Computed values

- the gas-phase dissociative electron attachment e⁻ + SnH3(SiH3) → SnH2(SiH3)⁻ + H: ωB97M-V//ωB97X-D3(BJ) (remark: not checked against measurements) thermodynamic threshold energy at 0 K 0.99 eV
- gas-phase dissociative ionization e⁻ + GaMe(SiMe3) → GaMe + SiMe3⁺ + 2 e⁻: CCSD(T)//ωB97X-D3(BJ) (remark: not checked against measurements) thermodynamic threshold energy at 0 K 7.47 eV
- gas-phase CHF2CF2⁺ production via e⁻ + CF3CF2CHF2 → CHF2CF2⁺ + CF3 + 2e⁻, parent molecule: 1,1,1,2,2,3,3-heptafluoropropane: PBE0-D3(BJ)//ωB97X-D3(BJ) thermodynamic threshold energy at 0 K 12.68 eV
- gas-phase dissociative ionization e⁻ + AlH2(NEtMe2) → AlH(NEtMe2) + H⁺ + 2 e⁻: B2GP-PLYP-D3(BJ)//ωB97X-D3(BJ) (remark: not checked against measurements) thermodynamic threshold energy at 0 K 16.06 eV